First-principles data

Task: estimate the LAK result for AlO in Imm2 (-3% biaxial strain in the (010) plane) (remark: doubtful).
Answer: directionally averaged hole effective mass (harmonic mean) 1.292 m_0

Q: What does rVV10 give for C34H22S4 in C2/m (remark: doubtful: the cell may not be fully relaxed)?
A: The directionally averaged hole effective mass (harmonic mean) is 1.445 m_0.

Q: What does r²SCAN give for AlZn2NS2 in Cmc2_1?
A: The directionally averaged hole effective mass (harmonic mean) is 0.594 m_0.

Q: What does r²SCAN give for Mn2Na2NiO6 in R3 (in the unit cell of NiAg2Mn2O6) (remark: doubtful)?
A: The directionally averaged hole effective mass (harmonic mean) is 6.320 m_0.

Q: What does r²SCAN give for rubidium hydrogen selenide in P2_1/m?
A: The directionally averaged hole effective mass (harmonic mean) is 0.959 m_0, the polycrystalline shear modulus in the Voigt-Reuss-Hill approximation is 5.11 GPa, the isotropic Young's modulus in the Voigt–Reuss–Hill (VRH) scheme is 13.44 GPa, the Poisson's ratio νH in the Hill approximation is 0.316 and the aggregate compressional wave velocity VP is 2.467 km/s.

Q: What does r2SCAN+rVV10 give for HgZn2S3 in P1?
A: The directionally averaged hole effective mass (harmonic mean) is 0.571 m_0.

Task: estimate the r2SCAN+D3(BJ) result for C2H6Cl5SeTa in Cmc2_1 (pressure: 2 GPa).
Answer: directionally averaged hole effective mass (harmonic mean) 3.155 m_0

Task: estimate the rev-vdW-DF2 result for TlH2N in P21/m (+1.5% biaxial strain in the (001) plane) (remark: doubtful: a label or description may not fit the structure that was computed).
Answer: directionally averaged hole effective mass (harmonic mean) 0.825 m_0, strain energy Es 0.225 meV per atom and mean in-plane normal stress in the tension-positive convention 0.444 GPa

Task: estimate the rev-vdW-DF2 result for PtSnZrS6 in P3m1 (+1% biaxial strain in (0001), no Poisson relaxation).
Answer: directionally averaged hole effective mass (harmonic mean) 1.475 m_0, strain energy Es 2.129 meV per atom and mean in-plane normal stress in the tension-positive convention 1.783 GPa

Q: What does rSCAN give for Al3PO7 in R3m?
A: The directionally averaged hole effective mass (harmonic mean) is 2.737 m_0.

Task: estimate the LDA result for Kr in P63/mmc (+1% uniaxial strain along [1-100]).
Answer: directionally averaged hole effective mass (harmonic mean) 1.506 m_0

Task: estimate the MS0 result for In3PAs2 in Pm (Pm ordering, 44% unlike pairs) (remark: doubtful: the gap is so narrow that the bands may be inverted).
Answer: directionally averaged hole effective mass (harmonic mean) 0.059 m_0

Task: estimate the r²SCAN result for orthorhombic AgCNS in Pnnm (+2% uniaxial strain along [001], other dimensions held).
Answer: directionally averaged hole effective mass (harmonic mean) 0.978 m_0, strain energy Es 0.328 meV per atom and uniaxial normal stress (compression negative) 0.379 GPa

Q: What does optPBE-vdW give for PbCsSb in P6_3mc?
A: The directionally averaged hole effective mass (harmonic mean) is 0.355 m_0, the polycrystalline shear modulus in the Voigt-Reuss-Hill approximation is 9.38 GPa, the isotropic Young's modulus in the Voigt–Reuss–Hill (VRH) scheme is 23.95 GPa, the C11 is 29.25 GPa and the C12 is 13.73 GPa.

Q: What does r²SCAN give for IrCo3Ti4P4 in P-43m (remark: doubtful)?
A: The directionally averaged hole effective mass (harmonic mean) is 0.642 m_0.

Task: estimate the PBEsol result for Al7GaP2As6 in Pm (biaxially strained by +2% in the (100) plane).
Answer: directionally averaged hole effective mass (harmonic mean) 0.238 m_0, strain energy Es 7.095 meV per atom and mean in-plane normal stress in the tension-positive convention 2.532 GPa

Q: What does r²SCAN give for Ti4Bi2NaCsO12 in Amm2 (biaxially strained by -0.5% in the (001) plane) (remark: doubtful)?
A: The directionally averaged hole effective mass (harmonic mean) is 1.498 m_0.

Q: What does mBJ give for SnZrSi2O8 in I-4 (biaxially strained by -3% in the (001) plane) (remark: doubtful)?
A: The directionally averaged hole effective mass (harmonic mean) is 2.124 m_0.

Task: estimate the GLLB-SC result for indium(III) sulfide in R-3c (applied [11-20]–[1-100] shear of +5.4%).
Answer: directionally averaged hole effective mass (harmonic mean) 0.700 m_0

Q: What does r2SCAN+rVV10 give for In3ScC3 in P6_3/mmc?
A: The directionally averaged hole effective mass (harmonic mean) is 0.204 m_0.

Q: What does HSEsol+SOC give for C4H10NO5Re in Pca21 (at 1 GPa) (remark: doubtful)?
A: The directionally averaged hole effective mass (harmonic mean) is 7.238 m_0.

Q: What does PBEsol give for Ag2PbSiO4 in I-4?
A: The directionally averaged hole effective mass (harmonic mean) is 1.386 m_0.

Q: What does r²SCAN give for Zn2PbCs2S4 in C2/m?
A: The directionally averaged hole effective mass (harmonic mean) is 1.184 m_0 and the 50th-percentile optical transition energy is 5.677 eV.

Task: estimate the r²SCAN result for Al3GaIn3P7 in R3m (biaxially strained by +2% in the (0001) plane).
Answer: directionally averaged hole effective mass (harmonic mean) 0.307 m_0, strain energy Es 9.289 meV per atom and mean in-plane normal stress in the tension-positive convention 3.229 GPa